Calculated properties

* CuNCO [P21/m], +1.5% biaxial strain in the (001) plane, other dimensions held: rev-vdW-DF2 (remark: doubtful: it relaxed to a cell whose proportions differ from the given one's by over 8%) m_h* (harmonic average over directions) 1.790 m0, E(ε) − E(0) 0.201 meV atom⁻¹, ⟨σ_∥⟩ (tension positive) 0.476 GPa
* RbI [R3m]: DFT (LDA) m_h* (harmonic average over directions) 1.221 m0
* SrCaNI [R-3m]: DFT-PBEsol (remark: doubtful) m_h* (harmonic average over directions) 2.395 m0
* Ga4B3N7 [R3, rhombohedral]: DFT-PBEsol m_h* (harmonic average over directions) 0.573 m0